With r²SCAN, we obtain for defect complex V_O + 2 F near the heterointerface of an amorphous SiO2 film on amorphous InGaZnO4 (in the amorphous InGaZnO4, 6.4 Å away from interface 1) (remark: one site in one model; a nearby site is lower; a lower state of another sort isn't counted; a lower structure may be missing; not checked against measurements) an interstitial-F binding energy (positive if bound) relative to 2 separate F_i 5.1 Å into amorphous InGaZnO4, Fermi energy at the a-InGaZnO4 VBM of 2.59 eV.